Computed values

* NbMoSe4, neutral v_Nb in a sheet, 36 atoms per supercell, pure elements as reference: HSE06 hybrid DFT (remark: doubtful: it includes the strain energy of another functional's geometry) defect formation energy 5.4 eV